Crystal & Space group & Method & Result & measured \\
\hline
WAl & P4/nmm & PBE & mass density 11.22 g/cm3; energy relative to competing phases 22 meV per atom; cohesive energy Ec 6.01 eV atom⁻¹; DOS at EF 0.45 per eV per atom & - \\
KLi₅O₃ & #129 & r²SCAN & mass density 2.30 g/cm3; energy relative to competing phases 23 meV per atom; cohesive energy Ec 3.74 eV atom⁻¹ & - \\
ThTeF2 & Cmcm & r2SCAN+D4 & mass density 7.05 g/cm3; energy relative to competing phases 20 meV per atom & - \\
LaIr2Ga2 & P4/nmm & PBE & mass density 11.40 g/cm3; energy relative to competing phases -35 meV per atom; cohesive energy Ec 5.55 eV atom⁻¹; DOS at EF 0.44 per eV per atom & - \\
TlZr₂BI₂ & #164 & r²SCAN & mass density 6.94 g/cm3; energy relative to competing phases 97 meV per atom; cohesive energy Ec 4.46 eV atom⁻¹; DOS at EF 0.44 per eV per atom & - \\
KLiWO4 & P63 & r2SCAN+rVV10 & mass density 4.12 g/cm3; energy relative to competing phases 28 meV per atom; cohesive energy Ec 5.58 eV atom⁻¹ & - \\
KLi₃SiO₄ & #1 & r²SCAN & mass density 2.58 g/cm3; energy relative to competing phases 38 meV per atom; cohesive energy Ec 4.87 eV atom⁻¹ & - \\
orthorhombic osmium diboride & #59 & r2SCAN+rVV10 & mass density 12.88 g/cm3; energy relative to competing phases -2 meV per atom; cohesive energy Ec 7.29 eV atom⁻¹; DOS at EF 0.18 per eV per atom & density 12.83 g/cm³ (orthorhombic, theoretical density from lattice) \\